Simulation summary

Formula; Symmetry; Method; Result
Au2InSbSe4; No. 1; r2SCAN+rVV10; "electron density of states mass 0.48 m_e; effective density of conduction states at 300 K 8.3e+18 per cm³; distance to the next conduction band 0.63 eV; hole mass 0.81 m_e; hole density of states mass 1.4 m_e; effective density of valence states at 300 K 4e+19 per cm³"
Rb2CuHgCl6; No. 139; r2SCAN+U+rVV10; "field gradient Vzz (Rb) -0.30 ×10²¹ V/m²; field gradient's asymmetry (Rb) 0.00; quadrupole coupling size (Rb) 0.962 MHz; highest NQR line (Rb) 0.481 MHz; field gradient Vzz (Cu) -10.9 ×10²¹ V/m²; field gradient's asymmetry (Cu) 0.00"
Ca3YGa4; No. 123; r2SCAN meta-GGA; states at the Fermi level 0.47 per eV per atom
Y3Pd12Ga; No. 123; r2SCAN meta-GGA; formation energy -0.8 eV per atom